DFT results

* NpHIBr [R3m]: r2SCAN+rVV10 field gradient Vzz (H) -0.42 ×10²¹ V/m², field gradient's asymmetry (H) 0.04, quadrupole coupling size (H) 0.029 MHz, highest NQR line (H) 0.022 MHz, field gradient Vzz (I) 8.58 ×10²¹ V/m², field gradient's asymmetry (I) 0.02
* anti-NiAs-type NNb: r2SCAN field gradient Vzz (Nb) 3.24 ×10²¹ V/m², field gradient's asymmetry (Nb) 0.00, quadrupole coupling size (Nb) 25.1 MHz, highest NQR line (Nb) 4.18 MHz, field gradient Vzz (N) -0.75 ×10²¹ V/m², field gradient's asymmetry (N) 0.00
* triclinic Ba(OH)Cl·4H₂O [#2]: r2SCAN+rVV10 field gradient Vzz (Ba) 6.08 ×10²¹ V/m², field gradient's asymmetry (Ba) 0.46, quadrupole coupling size (Ba) 34.7 MHz, highest NQR line (Ba) 18.0 MHz, field gradient Vzz (Cl) 0.80 ×10²¹ V/m², field gradient's asymmetry (Cl) 0.44
* Ca6IrAu [P-31c]: r2SCAN field gradient Vzz (Ca) -3.41 ×10²¹ V/m², field gradient's asymmetry (Ca) 0.25, quadrupole coupling size (Ca) 3.37 MHz, highest NQR line (Ca) 0.717 MHz
* orthorhombic Ga₂IrLa₅ [#55]: r2SCAN field gradient Vzz (Ga) 2.28 ×10²¹ V/m², field gradient's asymmetry (Ga) 0.69, quadrupole coupling size (Ga) 9.44 MHz, highest NQR line (Ga) 5.08 MHz
* tetragonal Bi₂ClEuO₄ [#123]: r2SCAN field gradient Vzz (Bi) -24.2 ×10²¹ V/m², field gradient's asymmetry (Bi) 0.00, quadrupole coupling size (Bi) 247 MHz, highest NQR line (Bi) 41.1 MHz, field gradient Vzz (O) 6.62 ×10²¹ V/m², field gradient's asymmetry (O) 0.88
* tetragonal CrNi₅Sb [#123]: r2SCAN field gradient Vzz (Cr) 1.04 ×10²¹ V/m², field gradient's asymmetry (Cr) 0.00, quadrupole coupling size (Cr) 3.76 MHz, highest NQR line (Cr) 1.88 MHz, field gradient Vzz (Sb) -9.33 ×10²¹ V/m², field gradient's asymmetry (Sb) 0.00
* hexagonal BaIn₉Rh₂ [#191]: r2SCAN field gradient Vzz (Ba) -0.32 ×10²¹ V/m², field gradient's asymmetry (Ba) 0.00, quadrupole coupling size (Ba) 1.84 MHz, highest NQR line (Ba) 0.920 MHz, field gradient Vzz (Rh) -1.47 ×10²¹ V/m², field gradient's asymmetry (Rh) 0.00
* BaRuZn2Ge [P4/mmm]: r2SCAN field gradient Vzz (Ge) -26.7 ×10²¹ V/m², field gradient's asymmetry (Ge) 0.00, quadrupole coupling size (Ge) 127 MHz, highest NQR line (Ge) 21.1 MHz
* Ba2TaO3N [Immm]: r2SCAN field gradient Vzz (Ba) -5.37 ×10²¹ V/m², field gradient's asymmetry (Ba) 0.89, quadrupole coupling size (Ba) 30.7 MHz, highest NQR line (Ba) 17.2 MHz, field gradient Vzz (Ta) -29.1 ×10²¹ V/m², field gradient's asymmetry (Ta) 0.81
* Ac2CuRuO6 [I4/m]: r2SCAN+U field gradient Vzz (Cu) -17.1 ×10²¹ V/m², field gradient's asymmetry (Cu) 0.00, quadrupole coupling size (Cu) 91.0 MHz, highest NQR line (Cu) 45.5 MHz, field gradient Vzz (Ac) -34.8 ×10²¹ V/m², field gradient's asymmetry (Ac) 0.00
* orthorhombic B₂W [#59]: r2SCAN field gradient Vzz (W) -22.3 ×10²¹ V/m², field gradient's asymmetry (W) 0.48, field gradient Vzz (B) -0.56 ×10²¹ V/m², field gradient's asymmetry (B) 0.49, quadrupole coupling size (B) 0.549 MHz, highest NQR line (B) 0.285 MHz
* orthorhombic C₃Sc₂W [#55]: r2SCAN field gradient Vzz (W) 29.1 ×10²¹ V/m², field gradient's asymmetry (W) 0.17
* monoclinic K₂SeTe₂U [#12]: r2SCAN+rVV10 field gradient Vzz (Te) -5.54 ×10²¹ V/m², field gradient's asymmetry (Te) 0.97, field gradient Vzz (Se) 1.04 ×10²¹ V/m², field gradient's asymmetry (Se) 0.69
* orthorhombic AlCuRu [#65]: r2SCAN field gradient Vzz (Ru) -2.49 ×10²¹ V/m², field gradient's asymmetry (Ru) 0.49, quadrupole coupling size (Ru) 27.7 MHz, highest NQR line (Ru) 7.98 MHz, field gradient Vzz (Al) -1.41 ×10²¹ V/m², field gradient's asymmetry (Al) 0.95
* tetragonal Al₄CuNi₅ [#123]: r2SCAN field gradient Vzz (Cu) 0.92 ×10²¹ V/m², field gradient's asymmetry (Cu) 0.00, quadrupole coupling size (Cu) 4.89 MHz, highest NQR line (Cu) 2.45 MHz
* monoclinic GaMg₈Zn₂ [#12]: r2SCAN field gradient Vzz (Zn) 1.92 ×10²¹ V/m², field gradient's asymmetry (Zn) 0.49, quadrupole coupling size (Zn) 5.67 MHz, highest NQR line (Zn) 1.63 MHz, field gradient Vzz (Ga) -2.79 ×10²¹ V/m², field gradient's asymmetry (Ga) 0.86
* SrPd12 [I4/mmm]: r2SCAN field gradient Vzz (Sr) 0.41 ×10²¹ V/m², field gradient's asymmetry (Sr) 0.00, quadrupole coupling size (Sr) 3.05 MHz, highest NQR line (Sr) 0.509 MHz
* orthorhombic ClO₆PaTe [#74]: r2SCAN field gradient Vzz (Pa) -55.4 ×10²¹ V/m², field gradient's asymmetry (Pa) 0.60, field gradient Vzz (Te) 6.31 ×10²¹ V/m², field gradient's asymmetry (Te) 0.26, field gradient Vzz (Cl) 61.3 ×10²¹ V/m², field gradient's asymmetry (Cl) 0.06
* trigonal Au₂Ga₂ScY [#164]: r2SCAN field gradient Vzz (Y) -2.66 ×10²¹ V/m², field gradient's asymmetry (Y) 0.00, field gradient Vzz (Sc) 0.93 ×10²¹ V/m², field gradient's asymmetry (Sc) 0.00, quadrupole coupling size (Sc) 4.97 MHz, highest NQR line (Sc) 1.06 MHz
* K3PtP2 [C2/c]: r2SCAN+rVV10 field gradient Vzz (P) -6.92 ×10²¹ V/m², field gradient's asymmetry (P) 0.46
* Y2PdAl6Si4 [R-3m]: r2SCAN field gradient Vzz (Y) 0.25 ×10²¹ V/m², field gradient's asymmetry (Y) 0.00
* tetragonal AlAuPdZn [#99]: r2SCAN field gradient Vzz (Pd) 1.06 ×10²¹ V/m², field gradient's asymmetry (Pd) 0.00, quadrupole coupling size (Pd) 17.0 MHz, highest NQR line (Pd) 5.10 MHz, field gradient Vzz (Zn) -0.11 ×10²¹ V/m², field gradient's asymmetry (Zn) 0.00
* Mn2As [Pnma]: r2SCAN field gradient Vzz (As) 5.32 ×10²¹ V/m², field gradient's asymmetry (As) 0.37, quadrupole coupling size (As) 40.0 MHz, highest NQR line (As) 20.5 MHz
* triclinic C₁₄H₁₂N₂O₈ [#2]: r2SCAN+rVV10 field gradient Vzz (N) -2.42 ×10²¹ V/m², field gradient's asymmetry (N) 0.60, quadrupole coupling size (N) 1.19 MHz, highest NQR line (N) 1.08 MHz
* orthorhombic CrHfMo [#74]: r2SCAN field gradient Vzz (Hf) -2.78 ×10²¹ V/m², field gradient's asymmetry (Hf) 0.09, quadrupole coupling size (Hf) 227 MHz, highest NQR line (Hf) 48.6 MHz, field gradient Vzz (Mo) 5.02 ×10²¹ V/m², field gradient's asymmetry (Mo) 0.54
* monoclinic CuPTa₂ [#11]: r2SCAN field gradient Vzz (Cu) 2.83 ×10²¹ V/m², field gradient's asymmetry (Cu) 0.64, quadrupole coupling size (Cu) 15.0 MHz, highest NQR line (Cu) 8.01 MHz, field gradient Vzz (P) 1.18 ×10²¹ V/m², field gradient's asymmetry (P) 0.34
* La8RuIr5 [I-4]: r2SCAN field gradient Vzz (Ru) -9.75 ×10²¹ V/m², field gradient's asymmetry (Ru) 0.00, quadrupole coupling size (Ru) 108 MHz, highest NQR line (Ru) 32.5 MHz
* rhombohedral GaPdSrZn [#160]: r2SCAN field gradient Vzz (Sr) -7.38 ×10²¹ V/m², field gradient's asymmetry (Sr) 0.00, quadrupole coupling size (Sr) 54.4 MHz, highest NQR line (Sr) 9.07 MHz, field gradient Vzz (Pd) 11.9 ×10²¹ V/m², field gradient's asymmetry (Pd) 0.00
* Na2LiAs [P63/mmc]: r2SCAN field gradient Vzz (Na) -0.39 ×10²¹ V/m², field gradient's asymmetry (Na) 0.00, quadrupole coupling size (Na) 0.988 MHz, highest NQR line (Na) 0.494 MHz, field gradient Vzz (Li) 0.28 ×10²¹ V/m², field gradient's asymmetry (Li) 0.00
* tetragonal Rh₂Sn₂Zn [#127]: r2SCAN field gradient Vzz (Rh) -3.28 ×10²¹ V/m², field gradient's asymmetry (Rh) 0.40, field gradient Vzz (Zn) 9.77 ×10²¹ V/m², field gradient's asymmetry (Zn) 0.00, quadrupole coupling size (Zn) 28.8 MHz, highest NQR line (Zn) 8.65 MHz
* orthorhombic K₂RhS₂ [#71]: r2SCAN field gradient Vzz (S) -2.61 ×10²¹ V/m², field gradient's asymmetry (S) 0.37, quadrupole coupling size (S) 4.38 MHz, highest NQR line (S) 2.24 MHz